According to B3LYP-D4/C-PCM with no outer waters, the aqueous species Ce(CH4N2O)(H2O)7³⁺ (dodecahedral, doublet, ligand bound by 1 carbonyl O; ligand, in any protonation state: urea) has a bond length from Ce to the ligand's carbonyl O of 2.419 Å, a shortest bond length from Ce to water of 2.572 Å and a longest bond length from Ce to water of 2.607 Å.